Simulation summary

DFT (LDA) predicts that Pt2MgCoO4 (P2/m, no. 10) has a magnetization M of 0.0 μ_B/atom. PET-OMat-S (machine-learned potential) predicts that Ba2Zr2Ge3O12 (R-3, no. 148) has a bulk modulus of 106 GPa. DFT (PBEsol) predicts that rock-salt CrN (remark: not the ground state) has a formation energy from the elements of -0.5 eV per atom. Measurements on it find a formation enthalpy of -117.15 kJ/mol (single crystal, 298.15 K, equilibrium nitrogen pressures). DFT (LDA) gives AgInAsCl (P3m1, no. 156) (+2% biaxial strain parallel to (0001)) (remark: without LO-TO splitting) a highest optical phonon frequency at Γ of 234 cm⁻¹. rSCAN gives vacancy-ordered double perovskite Cs2WCl6 a N(E) within ~0.2 eV of E_F of 1.339 states/eV per atom. DFT (LDA) gives LuF3 (P-3m1, no. 164) (shear strain of +1.5% between the [1-100] and [11-20] directions) a calculated energy band gap of 6.4 eV. PBE+U gives tetragonal LaVO4 (I41/amd, no. 141) (+2% biaxial strain parallel to (100)) a calculated minimum direct band gap of 3.132 eV. DFT (r2SCAN) gives NaH6TeO6F (R3, no. 146) (uniaxially strained by -2.4% along [0001]) (remark: doubtful) a hole effective mass (harmonic mean over directions) of 5.715 m₀. DFT (PBE) predicts that Ta3VSe8 (P3m1, no. 156) (remark: doubtful: it includes the strain energy of another functional's geometry) has a formation energy from the elements of -0.8 eV per atom. DFT (LDA) gives TiO2 (P42/mnm) (on the lattice of SnO2) a hole effective mass (harmonic mean over directions) of 2.504 m₀. In the lab, unstrained TiO2 (anatase, I41/amd) shows a hole mass of 0.8 m_e (298 K). vdW-DF-cx predicts that YSnGe (Cmcm, no. 63) (at the lattice parameters of YAlGe) has a N(E) within ~0.2 eV of E_F of 0.404 states/eV per atom. DFT (r2SCAN) predicts that Cd4S2SeTe (Pm, no. 6) has a V/N of 29 Å^3/atom.